Simulation summary

| compound | theory | remark | Hirshfeld charge on the Ru in the product [e] |
|---|---|---|---|
| the gas-phase oxidative addition Ru(CH2CHCHCH2)(CO)2 + GeH4 → RuH(CH2CHCHCH2)(GeH3)(CO)2 | ωB97X-D3(BJ) | a species has a lower, rearranged form | 0.26 |